First-principles data

1. C, sheet, +1.6% biaxial strain in its plane: SCAN lowest optical phonon at the zone centre (negative if imaginary) 856.5 cm⁻¹
2. Pb4SnSeTe4 (Imm2): PET-OMat-S (machine-learned potential) lowest optical phonon at the zone centre (negative if imaginary) -39.58 cm⁻¹
3. hexagonal IrMg3 (P6_3/mmc): PET-OMAD-S (machine-learned potential) lowest optical phonon at the zone centre (negative if imaginary) -34.60 cm⁻¹
4. trigonal Al3P2As (P3m1), ε_biax = -3.6% in the (0001) plane, all other strains zero: GGA-PBEsol lowest optical phonon at the zone centre (negative if imaginary) 65.57 cm⁻¹, mean electronic relative permittivity 8.622
5. Ca2CuO2Br2, sheet, +2.4% biaxial strain in its plane: r²SCAN lowest optical phonon at the zone centre (negative if imaginary) 53.08 cm⁻¹
6. hexagonal AlZr4N3 (P6_3/mmc): SevenNet-l3i5 (machine-learned potential) lowest optical phonon at the zone centre (negative if imaginary) 34.64 cm⁻¹
7. IrSbSe (Pca21): GGA-PBEsol lowest optical phonon at the zone centre (negative if imaginary) 99.44 cm⁻¹
8. cubic perovskite TiPbO3: PET-MAD-S 1.6 (machine-learned potential) lowest optical phonon at the zone centre (negative if imaginary) -168.2 cm⁻¹
9. cubic CdAu3 (Fm-3m): r²SCAN lowest optical phonon at the zone centre (negative if imaginary) 76.51 cm⁻¹
10. FePtNi6 (Fm-3m): MACE-MPA-0 (machine-learned potential) lowest optical phonon at the zone centre (negative if imaginary) 100.7 cm⁻¹
11. orthorhombic ordered In0.75Ga0.25Sb (Pmm2): GGA-PBEsol lowest optical phonon at the zone centre (negative if imaginary) 37.44 cm⁻¹
12. trigonal CdSiCS (P3m1): GGA-PBEsol lowest optical phonon at the zone centre (negative if imaginary) 80.08 cm⁻¹
13. cubic Zn3V (Pm-3m), ε_biax = -4.5% in the (001) plane, all other strains zero: SevenNet-0 (machine-learned potential) lowest optical phonon at the zone centre (negative if imaginary) 151.0 cm⁻¹
14. tetragonal In2Co (I4/mmm): SevenNet-0 (machine-learned potential) lowest optical phonon at the zone centre (negative if imaginary) 54.66 cm⁻¹
15. HfNBr, sheet: GGA-PBE lowest optical phonon at the zone centre (negative if imaginary) 48.63 cm⁻¹
16. AgCu2Al2 (R3m): EAM (force field) lowest optical phonon at the zone centre (negative if imaginary) 53.00 cm⁻¹